Simulation summary

Mg_i in cubic InAl3P4 [P-43m, #215] (an ordered alloy, in the growth that favours it most, with chemical potentials relative to the elements of -0.87 eV for Mg) was studied in r²SCAN with HSE06 band edges (remark: a lower state may be missing; the guest may have taken a host atom's site; not checked against measurements), where its defect formation energy at the valence band maximum (q = 0) equals 3.80 eV.

The N_As–Si_Ga pair in zinc-blende gallium arsenide (charge 0, spin 1/2, about Cs symmetry, nucleus: Ga with 1 N at 2.16 Å and 3 As at 2.50 to 2.51 Å, 3.34 Å from the atom with the most spin, mean of 2 alike) was studied in PBEsol on HSE06 geometries (remark: this charge is never the stable one; probably depends on the cell's size; the isotropic part lacks core polarization), where its gallium-69 contact hyperfine constant equals 462 MHz and its Ga-69 dipolar hyperfine constant A_dip (A∥ = A_iso + 2A_dip) equals 5.65 MHz.

Within DD-PBE0 on HSE06 geometries, Te_O in monoclinic zirconia [P21/c, #14] (charge +1, spin 1/2, on the O site with 3 Zr at a mean 2.09 Å, about C1 symmetry, nucleus: Zr with 6 O at 2.04 to 2.31 Å and 1 Te at 2.71 Å, 2.71 Å from the atom with the most spin) (remark: this charge is never the stable one; the sign means little, as η is near 1) is found to have a ⁹¹Zr quadrupole coupling constant CQ of 25.8 MHz.

Within LAK with a full core hole on r²SCAN geometries, an O atom (neighbours Ga at 1.81 Å (which has 4 O), Ga at 1.87 Å (4 O), Zn at 1.92 Å (4 O); 2.65 Å from the defect) at an O vacancy (charge 0; the missing O was bonded to 1 In, 2 Ga and 1 Zn; nearest metals In at 1.6 Å, Ga at 1.7 Å, Ga at 2.3 Å, Zn at 2.8 Å and Ga at 3.4 Å) in amorphous In-Ga-Zn-O (In:Ga:Zn = 2:3:1) (1 eV broadening, energy scale calibrated to ZnO's measured peak) (remark: not checked against measurements; a learned potential made the glass) is found to have an O K-edge absorption intensity at the top of peak 1 of 4 (as a cross section) of 1.00 Mb, an oxygen K-edge photoabsorption cross section at peak 2 of 4 of 1.01 Mb, a maximum cross-section of the 3rd of 4 peaks in the O K-edge absorption spectrum of 0.68 Mb and a σ_abs at the 4th of 4 O K-edge maxima of 0.42 Mb.

an isolated slab with 6 metal-atom layers built from bulk antipolar Pbca HfO2 in the (100) orientation (indexed on a 10.0 × 5.2 × 5.0 Å cell, with 1 HCl taken up on each face per 26 Å² cell) was studied in HSE06 on r²SCAN+rVV10 geometries (remark: not checked against measurements; the bare film is only metastable; sensitive to the arrangement of H), where its ionisation energy change ΔIE from the bare film (bulk band-edge reference, two-face average) equals 0.72 eV.

Within transition-state theory on ωB97M-V//r²SCAN+rVV10, the ligand transfer F* + AlH(CH3)2 → H* + AlF(CH3)2, which hands H to a top Hf atom (originally bonded to 6 F) on HfF4 (100) (1.52 nm² cell) (remark: r2SCAN+rVV10 missed its lab check on barriers; a higher saddle may lie on the way; a lower path may exist; the products lie above the transition state) is found to have a log10 of the rate constant (s⁻¹) from the adsorbed state at 150 °C of 7.2, a log10 of the rate constant (s⁻¹) from the adsorbed state at 250 °C of 8.2 and a log10 of the rate constant (s⁻¹) from the adsorbed state at 350 °C of 8.9.

Within hybrid DFT (HSE06), the La_Zr–H_i pair in HZO [Pc, #7] (polar orthorhombic phase, Hf and Zr in alternate (001) planes, charge +1, spin 1/2, about C1 symmetry, nucleus: O with 1 O at 2.07 Å, 2 Hf at 2.19 to 2.34 Å and 2 Zr at 2.22 to 2.26 Å, 2.07 Å from the atom with the most spin) (remark: a lower, rearranged state exists) is found to have an isotropic hyperfine interaction with the oxygen-17 nucleus of -74.1 MHz, a uniaxial hyperfine constant b of the oxygen-17 nucleus (A∥ = a + 2b) of -66.2 MHz, a ¹⁷O quadrupole coupling constant of -6.50 MHz, a η of 0.21, an integrated spin magnetization in the atom's Voronoi volume of 0.405 electrons and a s-orbital spin population in the atom's PAW sphere of 0.012 electrons.

An In atom (bonded to 5 O; to 6 O without the defect; 3.42 Å from the defect) at interstitial H (charge +1; as a hydroxyl; nearest metals Ga at 2.3 Å, Ga at 2.4 Å, In at 2.8 Å, Ga at 3.0 Å and Ga at 3.0 Å) in a-In-Ga-O (cation ratio In:Ga = 1:2) was studied in LAK on r²SCAN geometries (remark: such values missed their lab check, which had only other elements; a learned potential made the glass), where its ¹¹⁵In NMR quadrupolar coupling parameter C_Q equals -236 MHz.